Simulation summary

monoclinic hafnium(IV) oxide, Sn-on-Hf substitution, M_tot = 0 μ_B at q = 0, M_tot = 1 μ_B at q = -1 by HSE06 (remark: one charge is never the lowest (negative U); from an extrapolated curve; such values missed their lab check) -> relaxation energy (charge -1, from the geometry of charge 0) 1.11 eV, Huang Rhys factor (charge -1, from the geometry of charge 0) 23